PET-OMat-S (machine-learned potential) run on KNa2Au3AsP (Cm, No. 8), Cm order finished: Hill shear modulus = 8.74 GPa, VRH Young's modulus = 23.71 GPa, maximum phonon frequency at Γ (simulation cell) = 335.8 cm^-1, total energy with respect to the R3m-ordered phase = 0.501 meV/atom, Poisson's ratio (Voigt–Reuss–Hill average) = 0.357, longitudinal sound velocity vl (polycrystalline) = 2.437 km s⁻¹
MACE-MPA-0 (machine-learned potential) run on MoMnIr6 (P-6m2, No. 187) (remark: not the ground state) finished: Hill shear modulus = 169.0 GPa, VRH Young's modulus = 425.4 GPa, single-crystal elastic constant C11 = 579.4 GPa, single-crystal elastic constant C12 = 192.0 GPa, single-crystal elastic constant C13 = 155.9 GPa, single-crystal elastic constant C33 = 492.1 GPa
PET-OMAD-S+D3(BJ) (machine-learned potential) run on InGa2TeSe2 (P3m1) finished: Hill shear modulus = 20.04 GPa, VRH Young's modulus = 50.74 GPa, single-crystal elastic constant C11 = 79.77 GPa, single-crystal elastic constant C12 = 26.33 GPa, single-crystal elastic constant C13 = 17.46 GPa, single-crystal elastic constant C33 = 52.30 GPa
SevenNet-0 (machine-learned potential) run on Cu2AlBS4 (Aem2, No. 39) finished: Hill shear modulus = 31.80 GPa, VRH Young's modulus = 85.04 GPa, maximum phonon frequency at Γ (simulation cell) = 658.6 cm^-1, total energy with respect to the I-4-ordered phase = 30.30 meV/atom, Poisson's ratio (Voigt–Reuss–Hill average) = 0.337, longitudinal sound velocity vl (polycrystalline) = 5.920 km s⁻¹